the aqueous cleavage of the Sn-O bond of Sn(OH)3-OSn(OH)2CH3 (a cluster model of a tin-oxo resist) by HF (3 further explicit waters, etchant at 1 mol/L, a path on which the metal first binds the new group) was studied in r2SCAN-D4/SMD//B3LYP-D4 (remark: this method missed its lab check; includes the metal's uptake of water; the metal may hold too few waters; forms with a further bridge, which can be much lower, were left out), where its ΔG(separated reactants → reactant complex) at 25 °C equals -31.0 kJ/mol, its Gibbs free energy of the first transition state (Sn-F bond formation) relative to the separated reactants at 25 °C equals -14.2 kJ/mol, its relative Gibbs energy of intermediate 1 (bond intact, new group other than H2O on the metal center, 25 °C, separated reactants = 0) equals -76.8 kJ/mol, its Gibbs free energy change from the isolated reactants to the second transition state (hydrogen transfer) at 25 °C equals -50.5 kJ/mol, its Gibbs free energy of the second intermediate (bond intact, new non-water ligand on the metal) relative to the separated reactants at 25 °C equals -84.7 kJ/mol and its Gibbs free energy change from the separated reactants to the product complex at 25 °C equals -45.8 kJ/mol.

Within ωB97M-V/C-PCM//B3LYP-D4, Si cluster model Si(SiH3)3-H undergoing Si-H oxidation by aqueous ClO⁻ (extra explicit H2O: 3, etchant: 1 mol/L, reaction type: multistep oxidation) (remark: this method missed its lab check) is found to have a ΔG(separated reactants → reactant complex) at 25 °C of 34.1 kJ/mol, a Gibbs free energy of the first transition state (Si-O bond formation) relative to the separated reactants at 25 °C of 58.1 kJ/mol, a ΔG_IM relative to the sum of the isolated reactants (adduct intermediate, T = 25 °C) of 50.4 kJ/mol, a Gibbs energy of the second transition state relative to the separated reactants (H-O forms, Si-H breaks and O-Cl breaks, 25 °C) of 96.7 kJ/mol and a Gibbs free energy change from the separated reactants to the product complex at 25 °C of -361.4 kJ/mol.